| compound | symmetry | system | method | mean nearest-neighbour distance [angstrom] | height difference between the highest and lowest nuclei in the film [angstrom] | shortest interatomic distance [angstrom] |
|---|---|---|---|---|---|---|
| (1 1 0) tetragonal Sc<sub>2</sub>MoMn surface | P4mm | thickness t = 8.5 Å | r²SCAN | 2.564 | 6.992 | 2.337 |